With transition-state theory on HSE06-D3(BJ)//r2SCAN+rVV10, we obtain for the reaction O-H* + acetone → O-(acetone·H)* on amorphous HfO2 with 6.7 OH per nm² (1.19 nm² cell, gas at 10 Pa) (remark: r2SCAN+rVV10 missed its lab check on sticking probabilities; a lower path may exist; one patch of a glass that a learned potential made; with estimated vibrations) a decadic logarithm of the rate coefficient in s⁻¹ for reaction out of the adsorbed state at 250 °C of 1.7.
Calculations on the reaction Hf(NMe2)4 → Hf(NMe2)3* + NMe2* (Hf(NMe2)4 = tetrakis(dimethylamido)hafnium) at a full inhibitor layer of pentanenitrile (bound by BuCN → C5H8N* + ½ H2; 2.5 per nm²) on bare Ru(0001) (1.57 nm² cell, gas at 10 Pa) with transition-state theory on rev-vdW-DF2//r2SCAN+rVV10 (remark: not checked against measurements; an unconfirmed saddle; the inhibitors move aside, over an unknown barrier; with estimated vibrations) yield a decadic logarithm of the rate coefficient in s⁻¹ for reaction out of the adsorbed state at 250 °C of -5.0.
Calculations on the reaction Si-H* + GeCl4 → Si-GeCl3* + HCl on 2×1 reconstruction of the Si<sub>0.5</sub>Ge<sub>0.5</sub> (100) surface terminated with one hydrogen per dimerized atom (surface cell area 1.22 nm², p = 10 Pa) with transition-state theory on HSE06-D3(BJ)//r2SCAN+rVV10 (remark: r2SCAN+rVV10 missed its lab check on sticking probabilities; one random arrangement of the alloy; other bonds change too; with estimated vibrations) yield a decadic logarithm of the rate coefficient in s⁻¹ for reaction out of the adsorbed state at 250 °C of -2.9.
Calculations on the reaction [C6H6N]* + Ru(EtCp)2 → EtCp* + [C6H6N]Ru(EtCp) (Ru(EtCp)2 = bis(ethylcyclopentadienyl)ruthenium) at a full inhibitor layer of aniline (bound by aniline → C6H6N* + ½ H2; 3.9 per nm²) on clean Cu(100) (surface cell area 1.01 nm², p = 10 Pa) with transition-state theory on optB88-vdW//r2SCAN+rVV10 (remark: not checked against measurements; a higher saddle may lie on the way; a surface atom is drawn up, over an unknown barrier; an inhibitor lifts off the surface, over an unknown barrier; crowded by its periodic images; from a constrained structure, not a true saddle; the true top may be higher; with estimated vibrations) yield a decadic logarithm of the rate coefficient in s⁻¹ for reaction out of the adsorbed state at 250 °C of -23.2.